DFT results

| crystal | symmetry | functional | remark | result |
|---|---|---|---|---|
| Ru₃YBa₄O₁₂ | No. 8 | DFT (r2SCAN) | - | cell volume per atom 14.6 Å^3/atom |
| SnMgCa | No. 129 | r2SCAN shifted to the HSE06 gap | - | refractive index at 589 nm (E ⊥ c) 5.16; refractive index n_c at 589 nm 6.57 |
| PtIr₂V | No. 123 | DFT (r2SCAN) | - | shortest Ir–Pt bond length 2.70 angstrom; shortest V–Ir bond length 2.70 angstrom |
| SnInSrBa | No. 38 | DFT (r2SCAN) | - | V_zz(Sn) 8.32 ×10²¹ V/m²; asymmetry parameter η of the Sn EFG tensor 0.66 |
| Ga₂NaKCl₈ | No. 148 | r2SCAN+rVV10 | - | average partial charge on potassium by Bader partitioning 0.90 e; average partial charge on sodium by Bader partitioning 0.89 e; average partial charge on gallium by Bader partitioning 1.65 e; average partial charge on chlorine by Bader partitioning -0.64 e |
| KCuAm2Se4 | Cmcm | r2SCAN+rVV10 | - | J_s 0.66 T; spin polarization at the Fermi level 100 % |
| Cs2Fe2Br7 | Cm | r2SCAN+U+rVV10 | - | energy above the convex hull 87 meV per atom; D_calc 3.72 g cm⁻³ |
| double perovskite NbLaCa₂O₆ | - | DFT (r2SCAN) | - | shortest Nb–O bond length 1.98 angstrom; shortest Ca–O bond length 2.31 angstrom; shortest La–O bond length 2.34 angstrom |
| Ba7PS5 | Cmcm | r2SCAN+rVV10 | - | partial DOS of Ba 5d states at E_F per eV and Ba atom 0.35; partial DOS of P 3p states at E_F per eV and P atom 0.097; partial DOS of S 3p states at E_F per eV and S atom 0.022 |
| Cu(NH₃)₂CO₃ | No. 14 | r2SCAN+rVV10 | - | E(VB) − E(VB−1) in the spin channel of the valence-band maximum 0.00 eV |
| CaMg4Zn2 | R-3m | DFT (r2SCAN) | - | reflectivity at 450 nm 69 %; reflectivity at 550 nm 73 %; reflectivity at 633 nm 75 %; reflectivity at 650 nm 76 % |
| CrMnLiO₄ | No. 74 | r2SCAN+U | - | ⟨V_Bader⟩(Li) 3.1 Å^3; ⟨V_Bader⟩(Mn) 6.7 Å^3; ⟨V_Bader⟩(Cr) 7.7 Å^3; ⟨V_Bader⟩(O) 12.8 Å^3 |
| Cu₅Mg₇Y | No. 44 | DFT (r2SCAN) | - | reflectivity at 450 nm 59 %; reflectivity at 550 nm 60 %; reflectivity at 633 nm 73 %; reflectivity at 650 nm 75 % |
| Sr₈AsN₄ | No. 216 | r2SCAN+rVV10 | - | interstitial electron count per f.u. 0.43 |
| TiMn2Co5 | I4/mmm | r2SCAN + spin-orbit coupling | - | magnetocrystalline anisotropy constant -0.75 MJ/m³; anisotropy energy E_ani -0.064 meV per magnetic atom; magnetization due to electron spin 1.68 T |
| IrGaSrO₅ | No. 15 | DFT (r2SCAN) | elastically unstable | stiffness coefficient c44 16.1 GPa; stiffness coefficient c55 80.5 GPa; stiffness coefficient c66 42.3 GPa; stiffness coefficient c15 55.2 GPa; stiffness coefficient c25 15.6 GPa; stiffness coefficient c35 -15.1 GPa |